According to r2SCAN with HSE06 band edges, lanthanum incorporated on the barium sublattice ($\mathrm{La_{Ba}}$) in tetragonal barium metatitanate (P4mm, no. 99) (growth conditions chosen to minimise the dopant's formation energy, chemical potentials of -2.74 eV (La) and -1.7 eV (Ba) referenced to the elements) (remark: the perfect host is probably unstable at 0 K; not checked against measurements) has a formation energy E$_{f}$ of the defect with charge +1 for a Fermi level at the top of the valence band of -3.24 eV and a midgap formation energy of -1.58 eV.
According to transition-state theory with Eckart tunneling on CCSD(T)//ωB97X-D3(BJ), the gas-phase oxidative addition of NH$_{3}$ to Ir(acac) giving IrH(acac)(NH$_{2}$) (acac: acetylacetonate) (remark: the same calculation in ωB97M-V missed its lab check on rates; in ωB97M-V at 300 °C it's limited by collisions, so only an upper bound; overstated, as the saddle lies below the reactants; may be far slower at low pressure; its basis overbinds saddles with such heavy atoms, so the barrier is probably too low) has a log10 of the high-pressure-limit rate constant (cm³ molecule⁻¹ s⁻¹) at 100 °C of -9.3, a log10 of the high-pressure-limit rate constant (cm³ molecule⁻¹ s⁻¹) at 200 °C of -9.2, a log10 of the high-pressure-limit rate constant (cm³ molecule⁻¹ s⁻¹) at 300 °C of -9.2 and a log10 of the high-pressure-limit rate constant (cm³ molecule⁻¹ s⁻¹) at 400 °C of -9.1.
At the CCSD(T)//ωB97X-D3(BJ) level, the gas-phase dissociative electron attachment e⁻ + Ta(O)Me3 → TaMe3⁻ + O (remark: not checked against measurements; a ground state's spin is unsure) shows a thermodynamic threshold (T = 0 K) of 8.27 eV.
According to HSE06 hybrid DFT, wurtzite AlN doped with 8.33% In on the cation sites, with the dopants aligned in continuous columns along the c axis (relaxed lattice, Al$_{44}$In$_{4}$N$_{48}$ simulation cell) (remark: the same calculation in r2SCAN+rVV10 missed its lab check) has a squared thickness-mode coupling factor k_t² of 6.3 %.
At the rev-vdW-DF2 on r2SCAN+rVV10 geometries level, the reaction Si-O + NH3 → Si-NH2 + H-O of one molecule with one Si-O bond in SiO$_{2}$ (amorphous, Si:OH = 6:1, model formula Si$_{36}$O$_{75}$H$_{6}$) (via the lowest-energy TS located among the bonds studied) (remark: barely checked against measurements; the glass is a bond-switching model; probably about 0.2 eV too low, to judge by coupled cluster on molecules) shows an E$_{a}$ (from the molecule's lowest state next to the bond) of 0.81 eV.
At the r2SCAN + spin-orbit coupling level, Ni$_{5}$Sb$_{2}$ (C2/m, no. 12) (r²SCAN geometry, b < c < a setting) shows a ⟨v$_{F}$⟩ of 3.69 ×10⁵ m/s.
At the LC-ωPBE-D3(BJ)/SMD//B3LYP-D4 level, the aqueous cleavage of the In-O bond of In(OH)2(H2O)-OIn(OH)2(H2O) (a cluster model of In2O3) by OH⁻ (3 further explicit waters, etchant at 1 mol/L, hydrolysis) (remark: this method missed its lab check; the change with temperature is unreliable; the metal has fewer neighbors than in many solids, so may react far more easily than its film; the metal may hold too few waters; ωB97M-V's barriers on metals are below measured ones; forms with a further bridge, which can be much lower, were left out) shows a log10 of the pseudo-first-order Eyring rate constant per bond in s⁻¹ at 80 °C and 1 mol/L etchant of 9.5.
At the r2SCAN+rVV10 level, the reaction [C5H4N]* + MoO2Cl2 → Cl* + [C5H4N]MoO2Cl* at a full inhibitor layer of pyridine (bound by pyridine → C5H4N* + H*; 3.8 per nm²) on bare (001) face of TiSi$_{2}$ in the C54 structure (Strukturbericht notation) (1.57 nm² supercell) (remark: not checked against measurements; from a constrained structure, not a true saddle; the slab has a lower form) shows a ΔE$_{TS}$ (vs. separated reactants) of -0.17 eV.
At the rev-vdW-DF2 level, SiHN(CH$_{3}$)$_{2}$/HfSi(210) (Si termination, lattice parameters b < c < a) shows a net charge of the adsorbed species by Bader analysis of -0.39 e, a work function change upon adsorption at one adsorbate per 1.07 nm² of -0.49 eV and a highest unscaled harmonic adsorbate frequency ω$_{max}$ of 3019 cm^-1.
At the DD-r2SCAN + one-dimensional multiphonon theory with HSE06 coupling level, tungsten at an interstitial site ($\mathrm{W_{i}}$) in 4H-carborundum (net magnetization 0 μB (q = +4), 1 μB (q = +3)) (remark: an unsure charge correction; the repulsion is overstated; such values missed their lab check badly, and real capture can be far faster) shows a direct nonradiative multiphonon hole capture cross section at T = 300 K, initial charge state +3 of 1.6e-23 cm².
According to r2SCAN meta-GGA, an O atom (bonded to 4 In; 3.60 Å from the defect) at interstitial H (charge -1; as a hydroxyl; nearest metals Zn at 2.3 Å, In at 2.5 Å, Ga at 2.6 Å, In at 2.8 Å and In at 3.4 Å) in a-In–Ga–Zn–O with cation ratio In:Ga:Zn = 3:2:1 (remark: such values missed their lab check; a learned potential made the glass; it may ionize in a larger cell; metals trap two of the electrons, and in HSE06 such forms are almost never as stable as charge +1) has a ¹⁷O quadrupole coupling constant (C_Q) of 2.38 MHz and an asymmetry η$_{Q}$ of the quadrupole coupling tensor of 0.63.
At the r2SCAN+rVV10 level, iPrOH adsorbed on hydroxylated monoclinic HfO2(-111), with 2.3 terminal OH and 2.3 bridging OH per nm² (0.76 intact molecules per nm²) shows an E$_{def}$(surface) of 0.29 eV, an adsorbate strain energy (distortion/interaction analysis) of 0.11 eV, an adsorbate-slab interaction energy, excluding deformation energies of -1.93 eV and a nonlocal dispersion contribution to the adsorption energy of -0.34 eV.
At the RPBE//rev-vdW-DF2 level, the reaction Al(C2H5)3Cl* + TiCpCl2* → Ti(C2H5)CpCl2* + Al(C2H5)2Cl* on Al-terminated γ-TiAl(110) (remark: may include the slab's own magnetism; a lower path, on which other bonds change too, may exist; only an estimate, as no saddle converged; further bonds break past the saddle) shows an activation energy E$_{a}$ (reference: reactants adsorbed separately) of 2.03 eV.
At the ωB97M-V//ωB97X-D3(BJ) level, the gas-phase dissociative ionization e⁻ + SnH3(NH2) → SnH3⁺ + NH2 + 2 e⁻ (remark: not checked against measurements) shows a thermodynamic threshold (T = 0 K) of 10.68 eV.
According to optB88-vdW//rev-vdW-DF2, the reaction Al(acac)(CH3)2* → Al(CH3)2* + acac* on Rh(211) (acac: acetylacetonate) (remark: the same calculation in rev-vdW-DF2 missed its lab check; only an estimate, as no saddle converged) has a reaction barrier measured from the adsorbed reactant of 0.76 eV and an E$_{TS}$ − E(gas-phase reactant) of -1.40 eV.
According to r2SCAN meta-GGA, an O atom (bonded to 1 Ga and 2 Zn; to 1 Ga and 3 Zn without the defect; 3.70 Å from the defect) at an O vacancy holding two H (charge +2; as one H on metal and a hydroxyl; the missing O was bonded to 1 In, 1 Ga and 1 Zn; nearest metals Ga at 2.1 Å, Zn at 2.5 Å, In at 2.7 Å, Zn at 3.3 Å and Ga at 3.5 Å) in a-In–Ga–Zn–O with cation ratio In:Ga:Zn = 1:3:6 (remark: such values missed their lab check; a learned potential made the glass) has a ¹⁷O quadrupole coupling constant (C_Q) of 4.29 MHz and an asymmetry η$_{Q}$ of the quadrupole coupling tensor of 0.51.
According to HSE06 ΔSCF on r2SCAN+rVV10 geometries, a C atom (bonded to 3 H and Zr) of gaseous methoxo(methyl)bis(methylcyclopentadienyl)zirconium (Zr(MeCp)2Me(OMe)) (isolated molecule) (remark: its lab check passed, but lacked some of these elements) has a C 1s core ionization energy (vacuum-level reference, calibrated using one measured peak) of 288.16 eV and a C 1s chemical shift referenced to the carbon atom bonded to 4 H in the free CH$_{4}$ molecule of -2.68 eV.
At the r2SCAN with HSE06 band edges level, chlorine incorporated on the oxygen sublattice ($\mathrm{Cl_{O}}$) in magnesium aluminium oxide spinel (Fd$\bar{3}$m, no. 227) (growth conditions chosen to minimise the dopant's formation energy, chemical potentials of -2.88 eV (Cl) and -5.51 eV (O) referenced to the elements) (remark: not converged with the cell's size; not checked against measurements) shows a formation energy E$_{f}$ of the defect with charge +1 for a Fermi level at the top of the valence band of -2.21 eV, a formation energy E$_{f}$ of the defect with charge -1 for a Fermi level at the top of the valence band of 12.44 eV and a midgap formation energy of 1.39 eV.
According to RPBE, Ni substituting for Si at the (112)[1-10] symmetric tilt grain boundary in C11b MoSi2 (one solute atom per 0.82 nm²) (remark: not checked against measurements) has a Rice-Wang change in cleavage work per impurity atom (negative when embrittling), impurity at its minimum-energy site on either cleaved surface of 0.42 eV.
At the rev-vdW-DF2 level, the reaction Ru(tmm)(CO)2* → Ru(tmm)(CO)* + CO* on Ru(0001) (tmm: trimethylenemethane) (remark: this method puts whole depositions too far uphill) shows a ΔE$_{rxn}$ (species adsorbed separately) of -0.39 eV.
At the TASK on r2SCAN geometries level, the inversion domain boundary of the type IDB* on (10-10) in ZnO (P63mc) (under 3% tensile strain along the plane's normal, counting the work against that constant stress, repeated every 32 Å) (remark: not checked against measurements; a shift away from the gap comes only from the repetition) shows a theoretical band gap reduction of 0.010 eV, a ΔE$_{v}$ relative to the perfect crystal of 0.023 eV and a conduction band minimum relative to that of the pristine bulk of 0.013 eV.
At the RPBE on rescaled r2SCAN geometries level, a suspended 0.46 nm diameter [0001]-oriented nanowire of osmium (P6$_{3}$/mmc, no. 194) (5 atoms per unit cell, T = 300 K, transport along the wire axis) (remark: not checked against measurements; the relaxation wasn't fully converged; functionals differ widely on its moments) shows a conductance in the ballistic limit of 4.03 G₀, a ballistic conductance per unit cross-sectional area of 1.89 ×10¹⁵ S/m², a specific ballistic conductance (G/A) divided by its bulk value of 1.34, an electrical conductivity normalized to the bulk value for the same constant relaxation time of 1.03 and a relative contribution of the majority spin channel to the total ballistic conductance of 62 %.
At the HSE06 (relaxed in HSE06) level, a substitutional fluorine impurity (F_O) in low-density (5.24 g cm⁻³) amorphous InGaZnO$_{4}$ (threefold O site in the pristine host, with Ga at 1.87 Å and In at 2.11 and 2.15 Å) (remark: a learned potential made the glass; not checked against measurements; one site in one model) shows a (1+/1−) thermodynamic transition level below the conduction band edge of -0.58 eV.
According to HSE06 hybrid DFT, wurtzite GaN alloyed with Sc at 58.3% of the cation sites (zero pressure, one Sc$_{28}$Ga$_{20}$N$_{48}$ SQS, single-domain state) (remark: not checked against measurements) has a stress-form piezoelectric constant (e33) of 3.57 C/m2, a stress-form piezoelectric constant (e31) of -0.68 C/m2, a stress-form piezoelectric constant (e15) of -0.11 C/m2 and an effective e$_{31}$ of a clamped film of -4.99 C/m2.
According to HSE06 on r2SCAN geometries, an O atom (bonded to 1 In and 2 Ga; 3.07 Å from the defect) at interstitial H (charge -1; as a hydroxyl; nearest metals Ga at 2.4 Å, In at 2.7 Å, In at 2.8 Å, Ga at 3.1 Å and Zn at 3.4 Å) in a-In–Ga–Zn–O with cation ratio In:Ga:Zn = 1:3:2 (remark: such values missed their lab check; a learned potential made the glass; metals trap two of the electrons, and in HSE06 such forms are almost never as stable as charge +1) has a ¹⁷O quadrupole coupling constant (C_Q) of 5.71 MHz.
At the r2SCAN+rVV10 level, polar orthorhombic Hf$_{0.5}$Zr$_{0.5}$O$_{2}$ with Ce substituting for 6.25% of the cations (polar-phase (001) in-plane lattice, ε$_{∥}$ = -2%, this phase in its lowest-energy epitaxial orientation, single quasirandom Hf$_{15}$Zr$_{15}$Ce$_{2}$O$_{64}$ supercell) shows an ECN of Ce of 6.6, a mean bond length at Ce sites of 2.260 Å, an ECN of Hf of 6.8, a mean bond length at Hf sites of 2.134 Å, an ECN of Zr of 6.7 and a mean bond length at Zr sites of 2.145 Å.
According to rev-vdW-DF2, an ordered monolayer of the carboxylic acid C11H5F17O2 (R-COOH → RCOO* + H*, R = 1H,1H,2H,2H-perfluorodecyl, H* on a surface anion) on anatase-type TiO$_{2}$ with a clean exposed (101) plane (molecules packed at 2.07 per nm², 2 to a cell) (remark: this kind of calculation missed its lab check; such changes were mostly too negative) has a work function shift ΔΦ on coating (vacuum-level step, excluding band bending) of -0.46 eV.
At the r2SCAN+rVV10 level, the reaction O-H* + O-MoOCl3* → (O)2MoOCl2* + HCl (later ligand exchange; following O-H* + MoOCl4 → O-MoOCl3* + HCl; the grafted Mo is bonded to one O and one OH of the surface) on amorphous SiO2 with 4.1 OH per nm² (1.45 nm² cell) (remark: one patch of a glass that a learned potential made) shows a ZPE contribution to the activation energy of -0.11 eV and a zero-point correction to ΔE$_{rxn}$, to the separated products of -0.16 eV.
At the r2SCAN meta-GGA level, wurtzite GaN with Mg on 6.25% of the cation sites and W on 2.08% of the cation sites (stress-free, one quasi-random Ga44Mg3WN48 cell) (remark: not checked against measurements) shows a √(C$_{33}$^D/ρ) of 7.81 km/s.
According to DFT (PBEsol), diffusion of the interstitial C in bulk Al3Sc (remark: the same calculation in r2SCAN missed its lab check) has a migration activation energy of 1.91 eV.
At the r2SCAN-D4//ωB97X-D3(BJ) level, the gas-phase dissociative ionization e⁻ + ZrCl(NH2) → ZrCl⁺ + NH2 + 2 e⁻ (remark: not checked against measurements; a ground state's spin is unsure) shows a thermodynamic threshold (T = 0 K) of 10.94 eV.
According to r2SCAN+rVV10, a free-standing (101) film of 5 cation layers cut from tetragonal (P42/nmc) Hf0.5Zr0.5O2 (indexed on a 3.6 × 3.6 × 5.2 Å cell, Hf and Zr in alternate planes, at +1.5% biaxial strain, bare) (remark: not checked against measurements) has a bulk stress σ$_{xx}$ at the same strain (x along the 7.27 Å in-plane cell edge, tension positive) of 4.42 GPa, an in-plane normal stress of the equally strained bulk transverse to the 7.27 Å lattice vector (positive in tension) of 2.15 GPa and an absolute value of the bulk shear stress τ$_{xy}$ at the film's strain (x along the 7.27 Å lattice vector, z along the film normal) of 0.01 GPa.